Simulation summary

1. Sr2InSbO6 (C2/m), neutral Sr vacancy, 30-atom cell: DSH net spin magnetic moment per cell 2 Bohr magnetons
2. Ni2Mo3O8 (P63mc), Si substituting for O (next to 2 Mo and 2 Ni), 1 in 16: PBEsol (remark: doubtful: the moment doesn't fit the electron count, so bands are partly filled on this k-mesh) net spin magnetic moment per cell 4.247 Bohr magnetons, maximum site-projected spin moment 1.331 Bohr magnetons
3. monoclinic KFeAgF6 (C2), neutral vacant F site (site 1 of 3), 27 atoms/cell: PBEsol net spin magnetic moment per cell 13 Bohr magnetons, maximum site-projected spin moment 3.817 Bohr magnetons
4. YFBr2, neutral Br vacancy in a sheet, 36-atom cell: AM05 net spin magnetic moment per cell 0.991 Bohr magnetons, maximum site-projected spin moment 0.374 Bohr magnetons
5. orthorhombic Rb4Zn2PbSn (Amm2), neutral vacant Rb site (site 1 of 2), 32 atoms/cell: r2SCAN (remark: doubtful: the moment doesn't fit the electron count, so bands are partly filled on this k-mesh) net spin magnetic moment per cell 0.750 Bohr magnetons, maximum site-projected spin moment 0.086 Bohr magnetons
6. tetragonal germanium disulphide (GeS2) (P42/nmc), Bi at the Ge position, substitution level 1/8: DD-PBE0 (remark: doubtful) net spin magnetic moment per cell 0.500 Bohr magnetons, maximum site-projected spin moment 0.090 Bohr magnetons
7. hexagonal Fe3Sn (P63/mmc), Mn at the Sn position, substitution level 1/6: HSE06 (remark: doubtful: the cells may differ in a second way, such as a distortion that only some of them made, so their differences needn't come from the stated change) net spin magnetic moment per cell 57.09 Bohr magnetons, maximum site-projected spin moment 4.147 Bohr magnetons
8. rock-salt burnt lime (Fm-3m), As at the O position, substitution level 1/16: MS1 net spin magnetic moment per cell 1 Bohr magnetons, maximum site-projected spin moment 0.343 Bohr magnetons
9. tetragonal Hf3GeO8 (I-42m), Sc at the Hf position (8-fold site), substitution level 1/12: r2SCAN+D3(BJ) (remark: doubtful: the moment doesn't fit the electron count, so bands are partly filled on this k-mesh) net spin magnetic moment per cell 0.859 Bohr magnetons, maximum site-projected spin moment 0.065 Bohr magnetons
10. diamond cubic elemental silicon (Fd-3m), substitutional Co, substitution level 1/32: WC net spin magnetic moment per cell 1 Bohr magnetons, maximum site-projected spin moment 0.491 Bohr magnetons
11. rhombohedral In6ReO12 (R-3), neutral H interstitial, 38 atoms/cell: EV93 net spin magnetic moment per cell 3.002 Bohr magnetons, maximum site-projected spin moment 1.598 Bohr magnetons
12. tetragonal Ca4AsS2Cl (I4/mmm), Si at the As position, substitution level 1/4: PBEsol+SOC net spin magnetic moment per cell 0.999 Bohr magnetons, maximum site-projected spin moment 0.201 Bohr magnetons, maximum on-site orbital magnetic moment (absolute value) 0.000 Bohr magnetons